DFT results

r2SCAN+rVV10 run on Fm-3m Ag(110) on F-43m BeTe(110) (remark: this method failed a lab check: work of separation) finished: work of separation = 0.773 J/m²